Computed values

[r2SCAN+rVV10 shifted to the HSE06 gap] monoclinic InCdRbP2 (C2/m, monoclinic): calculated excess of the optical onset over the energy gap = 0.16 eV, photon energy at which the direct absorption coefficient reaches 10 μm⁻¹ = 2.60 eV, α_dir(589 nm) = 6.8 per μm, limiting efficiency of a 0.5-micrometre-thick solar cell based on the direct absorption spectrum = 28.7 %
[r2SCAN+U shifted to the HSE06 gap] inverse weberite MnFeF5·2H2O: calculated excess of the optical onset over the energy gap = 0.09 eV, photon energy at which the direct absorption coefficient reaches 10 μm⁻¹ = 2.79 eV, α_dir(589 nm) = 0.00 per μm, limiting efficiency of a 0.5-micrometre-thick solar cell based on the direct absorption spectrum = 8.6 %
[r2SCAN+rVV10 shifted to the HSE06 gap] monoclinic Ba3SbAs (P21/c, monoclinic): calculated excess of the optical onset over the energy gap = 0.13 eV, photon energy at which the direct absorption coefficient reaches 10 μm⁻¹ = 1.77 eV, α_dir(589 nm) = 29 per μm, limiting efficiency of a 0.5-micrometre-thick solar cell based on the direct absorption spectrum = 28.9 %
[r2SCAN shifted to the HSE06 gap] triclinic MgCu6La4S10 (P-1, triclinic): calculated excess of the optical onset over the energy gap = 0.26 eV, photon energy at which the direct absorption coefficient reaches 10 μm⁻¹ = 3.06 eV, α_dir(589 nm) = 0.00 per μm, limiting efficiency of a 0.5-micrometre-thick solar cell based on the direct absorption spectrum = 6.8 %
[r2SCAN+rVV10 shifted to the HSE06 gap] orthorhombic AlK2RbP2 (Ibam, orthorhombic): calculated excess of the optical onset over the energy gap = 0.51 eV, photon energy at which the direct absorption coefficient reaches 10 μm⁻¹ = 2.35 eV, α_dir(589 nm) = 5.0 per μm, limiting efficiency of a 0.5-micrometre-thick solar cell based on the direct absorption spectrum = 17.0 %
[r2SCAN shifted to the HSE06 gap] orthorhombic PdSr2H4 (Pnma, orthorhombic): calculated excess of the optical onset over the energy gap = 0.36 eV, photon energy at which the direct absorption coefficient reaches 10 μm⁻¹ = 2.96 eV, α_dir(589 nm) = 0.00 per μm, limiting efficiency of a 0.5-micrometre-thick solar cell based on the direct absorption spectrum = 5.4 %
[r2SCAN shifted to the HSE06 gap + SOC] orthorhombic HfInAgTe3 (Cmcm, orthorhombic): calculated excess of the optical onset over the energy gap = 0.10 eV, photon energy at which the direct absorption coefficient reaches 10 μm⁻¹ = 1.35 eV, α_dir(589 nm) = 43 per μm, limiting efficiency of a 0.5-micrometre-thick solar cell based on the direct absorption spectrum = 4.3 %
[r2SCAN+rVV10 shifted to the HSE06 gap] hexagonal AlGa3Se4 (P63mc, hexagonal): calculated excess of the optical onset over the energy gap = 0.54 eV, photon energy at which the direct absorption coefficient reaches 10 μm⁻¹ = 3.51 eV, α_dir(589 nm) = 0.24 per μm, limiting efficiency of a 0.5-micrometre-thick solar cell based on the direct absorption spectrum = 11.7 %
[r2SCAN+rVV10 shifted to the HSE06 gap] tetragonal Na2CsPSe4 (I-42m, tetragonal): calculated excess of the optical onset over the energy gap = 0.65 eV, photon energy at which the direct absorption coefficient reaches 10 μm⁻¹ = 4.14 eV, α_dir(589 nm) = 0.00 per μm, limiting efficiency of a 0.5-micrometre-thick solar cell based on the direct absorption spectrum = 2.3 %
[r2SCAN shifted to the HSE06 gap] orthorhombic PtAgAsS2 (Cmc21, orthorhombic): calculated excess of the optical onset over the energy gap = 0.43 eV, photon energy at which the direct absorption coefficient reaches 10 μm⁻¹ = 1.51 eV, α_dir(589 nm) = 34 per μm, limiting efficiency of a 0.5-micrometre-thick solar cell based on the direct absorption spectrum = 16.5 %
[r2SCAN+rVV10 shifted to the HSE06 gap] rhombohedral CdRb2Cs2P2 (R-3m, rhombohedral): calculated excess of the optical onset over the energy gap = 0.78 eV, photon energy at which the direct absorption coefficient reaches 10 μm⁻¹ = 2.45 eV, α_dir(589 nm) = 1.0 per μm, limiting efficiency of a 0.5-micrometre-thick solar cell based on the direct absorption spectrum = 12.1 %
[r2SCAN shifted to the HSE06 gap] monoclinic GeIrSe (P21, monoclinic): calculated excess of the optical onset over the energy gap = 0.20 eV, photon energy at which the direct absorption coefficient reaches 10 μm⁻¹ = 1.75 eV, α_dir(589 nm) = 17 per μm, limiting efficiency of a 0.5-micrometre-thick solar cell based on the direct absorption spectrum = 26.5 %
[r2SCAN+rVV10 shifted to the HSE06 gap] HgCdGeSe4 (I-4): calculated excess of the optical onset over the energy gap = 0.05 eV, photon energy at which the direct absorption coefficient reaches 10 μm⁻¹ = 2.69 eV, α_dir(589 nm) = 4.8 per μm, limiting efficiency of a 0.5-micrometre-thick solar cell based on the direct absorption spectrum = 28.3 %
[r2SCAN+rVV10 shifted to the HSE06 gap] triclinic CdCl6 (P-1, triclinic): calculated excess of the optical onset over the energy gap = 0.05 eV, photon energy at which the direct absorption coefficient reaches 10 μm⁻¹ = 4.00 eV, α_dir(589 nm) = 0.00 per μm, limiting efficiency of a 0.5-micrometre-thick solar cell based on the direct absorption spectrum = 0.2 %
[r2SCAN+rVV10 shifted to the HSE06 gap] tetragonal YRbTe4 (P4/nbm, tetragonal): calculated excess of the optical onset over the energy gap = 1.26 eV, photon energy at which the direct absorption coefficient reaches 10 μm⁻¹ = 2.02 eV, α_dir(589 nm) = 12 per μm, limiting efficiency of a 0.5-micrometre-thick solar cell based on the direct absorption spectrum = 5.7 %
[r2SCAN shifted to the HSE06 gap] monoclinic NpCe2Na3N6 (C2/m, monoclinic): calculated excess of the optical onset over the energy gap = 0.34 eV, photon energy at which the direct absorption coefficient reaches 10 μm⁻¹ = 3.05 eV, α_dir(589 nm) = 0.00 per μm, limiting efficiency of a 0.5-micrometre-thick solar cell based on the direct absorption spectrum = 7.7 %
[r2SCAN+rVV10 shifted to the HSE06 gap] C15H19NO2S (P-1): calculated excess of the optical onset over the energy gap = 0.06 eV, photon energy at which the direct absorption coefficient reaches 10 μm⁻¹ = 4.03 eV, α_dir(589 nm) = 0.00 per μm, limiting efficiency of a 0.5-micrometre-thick solar cell based on the direct absorption spectrum = 5.6 %
[r2SCAN shifted to the HSE06 gap + SOC] monoclinic Zn3PAt3 (Pm, monoclinic): calculated excess of the optical onset over the energy gap = 0.20 eV, photon energy at which the direct absorption coefficient reaches 10 μm⁻¹ = 2.94 eV, α_dir(589 nm) = 4.0 per μm, limiting efficiency of a 0.5-micrometre-thick solar cell based on the direct absorption spectrum = 27.0 %
[r2SCAN+rVV10 shifted to the HSE06 gap] triclinic C18H12CuKN2O2 (P-1, triclinic): calculated excess of the optical onset over the energy gap = 0.04 eV, photon energy at which the direct absorption coefficient reaches 10 μm⁻¹ = 2.35 eV, α_dir(589 nm) = 0.00 per μm, limiting efficiency of a 0.5-micrometre-thick solar cell based on the direct absorption spectrum = 15.2 %
[r2SCAN shifted to the HSE06 gap] MnMoN2 (P63/mmc): calculated excess of the optical onset over the energy gap = 0.51 eV, photon energy at which the direct absorption coefficient reaches 10 μm⁻¹ = 2.15 eV, α_dir(589 nm) = 8.1 per μm, limiting efficiency of a 0.5-micrometre-thick solar cell based on the direct absorption spectrum = 18.0 %
[r2SCAN+U+rVV10 shifted to the HSE06 gap] MnInF3 (P-1): calculated excess of the optical onset over the energy gap = 0.61 eV, photon energy at which the direct absorption coefficient reaches 10 μm⁻¹ = 2.74 eV, α_dir(589 nm) = 0.00 per μm, limiting efficiency of a 0.5-micrometre-thick solar cell based on the direct absorption spectrum = 7.7 %
[r2SCAN+U+rVV10 shifted to the HSE06 gap] CsWH2Cl8 (P-1): calculated excess of the optical onset over the energy gap = 0.94 eV, photon energy at which the direct absorption coefficient reaches 10 μm⁻¹ = 2.67 eV, α_dir(589 nm) = 0.31 per μm, limiting efficiency of a 0.5-micrometre-thick solar cell based on the direct absorption spectrum = 10.9 %
[r2SCAN+rVV10 shifted to the HSE06 gap] monoclinic IrAgI4 (C2/m, monoclinic): calculated excess of the optical onset over the energy gap = 0.71 eV, photon energy at which the direct absorption coefficient reaches 10 μm⁻¹ = 2.24 eV, α_dir(589 nm) = 6.0 per μm, limiting efficiency of a 0.5-micrometre-thick solar cell based on the direct absorption spectrum = 13.8 %
[r2SCAN+rVV10 shifted to the HSE06 gap] triclinic WSe6AtCl6 (P-1, triclinic): calculated excess of the optical onset over the energy gap = 0.13 eV, photon energy at which the direct absorption coefficient reaches 10 μm⁻¹ = 2.21 eV, α_dir(589 nm) = 5.7 per μm, limiting efficiency of a 0.5-micrometre-thick solar cell based on the direct absorption spectrum = 24.7 %